* SrScAg2 in P4/mmm: TPSS calculated band gap 0.0 eV
* infinite-layer CaCuO2, +0.75% strain applied along the [110] axis: PBEsol density of states within about 0.2 eV of the Fermi level 0.176 states/eV per atom, mean Fermi velocity 6.672 10⁵ m/s, energy relative to the unstrained cell 0.625 meV/atom, uniaxial stress, positive in tension 2.346 GPa